{"compound": "YAG (Y3Al5O12)", "space_group": "Ia-3d", "system": "Mg on Al's site, on the 16a site with 6 O neighbours at a mean 1.92 Å", "method": "r2SCAN with HSE06 band edges + a polaron self-interaction correction", "remark": "a charge may not be stable; such peaks were too low in GaN; this method missed its lab check on levels", "vertical emission energy for radiative electron capture by the 0 state [eV]": 3.93}
{"compound": "gas-phase dissociative electron attachment e⁻ + AlMe(OSiH3) → AlMe + SiH3O⁻", "method": "PBE0-D3(BJ)//ωB97X-D3(BJ)", "remark": "not checked against measurements", "0 K thermochemical limit for the reaction [eV]": 1.17}
{"compound": "H-terminated Si(100)-(2×1), one H per surface dimer atom", "system": "reaction GeH4 → GeH3* + H* (opening one of the surface's Si-Si bonds), in-plane cell area 1.18 nm²", "method": "r2SCAN+rVV10", "d(Ge–Si) of the new bond in the product [angstrom]": 2.38, "d(H–Si) of the new bond in the product [angstrom]": 1.49}
{"compound": "amorphous Si2N2O network", "system": "one He atom, in the ring of 7 Si, 6 N and 1 O forming one cell's limiting constriction, whose centre lies 1.91 Å from the nearest atom of the undistorted network, shortest contact 2.04 Å for He···O", "method": "transition-state theory on r2SCAN+rVV10", "remark": "not checked against measurements; a learned potential made the glass; uncertain by an order of magnitude or more; a real film may be far more permeable", "log₁₀[P/(mol m⁻¹ s⁻¹ Pa⁻¹)] (that cell, dilute gas, 25 °C)": -29.6, "log₁₀[P/(mol m⁻¹ s⁻¹ Pa⁻¹)] (that cell, dilute gas, 200 °C)": -23.6, "log₁₀[P/(mol m⁻¹ s⁻¹ Pa⁻¹)] (that cell, dilute gas, 400 °C)": -20.5, "log₁₀[P/(mol m⁻¹ s⁻¹ Pa⁻¹)] (that cell, dilute gas, 900 °C)": -17.4}
{"compound": "Ga-Zn-O in the amorphous phase (Ga:Zn at. ratio 5:1)", "system": "O atom (bonded to 2 Ga and 1 Zn; 2.93 Å from the defect) at interstitial H (charge -1; as H on metal; nearest metals Ga at 1.6 Å, Ga at 2.5 Å, Ga at 2.8 Å, Ga at 3.0 Å and Ga at 3.3 Å)", "method": "r2SCAN meta-GGA", "remark": "such values missed their lab check; a learned potential made the glass; usually not the lowest form at this charge", "C_Q(¹⁷O) [MHz]": 4.11, "EFG asymmetry parameter η": 0.54}
{"compound": "amorphous multicomponent oxide with In, Ga and Zn cations in a mole ratio of 4:2:3", "system": "Zn atom (bonded to 4 O at 1.89 to 2.09 Å), defect-free quenched configuration #1", "method": "LAK on r2SCAN geometries", "remark": "such values missed their lab check; a learned potential made the glass", "⁶⁷Zn quadrupole coupling C_Q (eQV_zz/h) [MHz]": -25.4}
{"compound": "the gas-phase reaction Al(CH3CH(CH3)O)I2 → Al(CH3CHO)I2 + CH3", "method": "a collision-limit estimate on r2SCAN-D4//PBE0-D3(BJ) with Lindemann falloff", "remark": "not checked against measurements", "upper-limit log10 k (k in s⁻¹) at 300 °C with 100 Pa of N2 as bath gas": -10.4}
{"compound": "Ru in place of one Si atom in the top plane of the Si-terminated tetragonal MoSi2(112) surface", "system": "Ru relaxes off the site", "method": "RPBE on rescaled rev-vdW-DF2 geometries", "remark": "the same calculation in rev-vdW-DF2 missed its lab check on pure metals", "Ru_Si defect formation energy with chemical potentials from solid Ru and solid Si [eV]": 1.26, "energy of segregation from the corresponding site 4.4 Å deep to this site (negative if favorable) [eV]": -1.16}